Crystal  Space group  Method  Energy of formation [eV per atom]
BaIrGaGe2  Imm2  r2SCAN  -0.55